Q: What does r²SCAN-D4/SMD//B3LYP-D4 with 12 explicit outer waters give for the complexation equilibrium [Hg(H2O)6]²⁺ + SO4²⁻ ⇌ [Hg(SO4)(H2O)5] + H2O in water (ligand, in any protonation state: sulfate) (remark: the same calculation in ωB97M-V/SMD missed its lab check; the method's mean absolute error on like measurements is 1.9 log units)?
A: The log K for binding at 25 °C is 2.3.

Q: What does LC-ωPBE-D3(BJ)/SMD//B3LYP-D4 with no outer waters give for the formation of [Ru(C7H3NO4)(H2O)3]⁺ from [Ru(H2O)6]³⁺ and C7H3NO4²⁻ in aqueous solution with release of 3 H2O (ligand, in any protonation state: dipicolinate) (remark: the same calculation in ωB97M-V/SMD missed its lab check; the method's mean absolute error on like measurements is 8.8 log units)?
A: The log K for binding at 25 °C is 37.3.

Q: What does ωB97M-V/SMD//B3LYP-D4 with 12 explicit outer waters plus a DLPNO-CCSD(T) correction found without them give for the aqueous equilibrium [Ag(CN)2]⁻ + CN⁻ ⇌ [Ag(CN)3]²⁻ (ligand, in any protonation state: cyanide) (remark: the same calculation in ωB97M-V/SMD missed its lab check; the method's mean absolute error on like measurements is 2.3 log units)?
A: The log K for binding at 25 °C is 2.7.

Task: estimate the ωB97M-V/C-PCM//B3LYP-D4 with no outer waters result for the reaction [HfF2(H2O)6]²⁺(aq) + F⁻(aq) ⇌ [HfF3(H2O)5]⁺(aq) + H2O (remark: the same calculation in ωB97M-V/SMD missed its lab check; a structure keeps a stray imaginary mode).
Answer: log K for binding at 25 °C 28.7

Task: estimate the PBE0-D3(BJ)/SMD//B3LYP-D4 with 12 explicit outer waters result for the reaction [Cu(H2O)4]⁺ + CH3O3S⁻ ⇌ [Cu(CH3O3S)(H2O)3] + H2O in water (ligand, in any protonation state: methanesulfonate) (remark: the same calculation in ωB97M-V/SMD missed its lab check; the method's mean absolute error on like measurements is 2.2 log units).
Answer: log K for binding at 25 °C 0.4

Task: estimate the ωB97M-V/C-PCM//B3LYP-D4 with no outer waters result for the solution-phase equilibrium C2H3N4⁻ + [Cu(H2O)6]²⁺ ⇌ [Cu(C2H4N4)(OH)(H2O)3]⁺ + 2 H2O (solvent: water) (ligand, in any protonation state: 3-amino-1,2,4-triazole) (remark: the same calculation in ωB97M-V/SMD missed its lab check).
Answer: log K for binding at 25 °C 19.3

Q: What does ωB97M-V/SMD//B3LYP-D4 with no outer waters give for the aqueous-phase complex formation equilibrium [In(H2O)6]³⁺ + HS⁻ ⇄ [In(HS)(H2O)5]²⁺ + H2O (ligand, in any protonation state: sulfide) (remark: this method missed its lab check; the method's mean absolute error on like measurements is 8.1 log units)?
A: The log K for binding at 25 °C is 21.3 and the ΔG°_rxn(25 °C) is -121.5 kJ mol⁻¹.

Q: What does LC-ωPBE-D3(BJ)/SMD//B3LYP-D4 with no outer waters give for [Mg(H2O)6]²⁺ + HO2⁻ = [Mg(HO2)(H2O)5]⁺ + H2O (aqueous) (ligand, in any protonation state: peroxide) (remark: the same calculation in ωB97M-V/SMD missed its lab check; the method's mean absolute error on like measurements is 8.8 log units)?
A: The log K for binding at 25 °C is 6.8.

Q: What does ωB97M-V/C-PCM//B3LYP-D4 with no outer waters give for the solution-phase equilibrium C5H7O2⁻ + [Mn(H2O)6]²⁺ ⇌ [Mn(C5H7O2)(H2O)4]⁺ + 2 H2O (solvent: water) (ligand, in any protonation state: acetylacetonate) (remark: the same calculation in ωB97M-V/SMD missed its lab check)?
A: The log K for binding at 25 °C is 18.2.

Q: What does ωB97M-V/C-PCM//B3LYP-D4 with no outer waters give for the equilibrium [CoCl3(H2O)3](aq) + Cl⁻(aq) ⇌ [CoCl4(H2O)2]⁻(aq) + H2O (remark: the same calculation in ωB97M-V/SMD missed its lab check; a closed shell was kept, though an open one is lower; a structure keeps a stray imaginary mode)?
A: The log K for binding at 25 °C is 3.0.

Task: estimate the r²SCAN-D4/SMD//B3LYP-D4 with no outer waters result for the aqueous complexation reaction [Pb(H2O)6]2+ + NH2OH = [Pb(NH2OH)(H2O)5]2+ + H2O (ligand, in any protonation state: hydroxylamine) (remark: the same calculation in ωB97M-V/SMD missed its lab check; the method's mean absolute error on like measurements is 8.8 log units).
Answer: log K for binding at 25 °C 1.6

Q: What does r²SCAN-D4/SMD//B3LYP-D4 with no outer waters give for the aqueous-phase conversion of [In(H2O)6]³⁺ to [In(C3H6NO2)(H2O)4]²⁺ by uptake of C3H6NO2⁻ and loss of 2 H2O (ligand, in any protonation state: L-alaninate) (remark: the same calculation in ωB97M-V/SMD missed its lab check; the method's mean absolute error on like measurements is 8.8 log units)?
A: The log K for binding at 25 °C is 19.2.